First-principles data

r²SCAN predicts that Cd-substituted wurtzite ZnO (33.3% cation-site substitution) (zero external stress, random alloy modelled by one Zn32Cd16O48 SQS) (remark: the same calculation in r2SCAN+rVV10 missed its lab check) has an optical permittivity perpendicular to c of 5.20 and an optical permittivity along c of 5.20.